## pyrochlore Y2Mo2O7, Ca_{Y} center, 1-in-8 replacement
r²SCAN results
substitution energy: 1.2 eV

## Zr5In2Sn in No. 140, Ge_{In} center, 1-in-8 replacement
PET-OMAD-S (machine-learned potential) results
substitution energy: -1.6 eV

## Ta3Al2C in No. 213, Ga_{Al} center, 1-in-8 replacement
GGA-PBEsol results
substitution energy: 0.1 eV

## cubic perovskite SrFeO3 in No. 221, Ga_{Fe} center, 1-in-7 replacement
r²SCAN results
substitution energy: -0.4 eV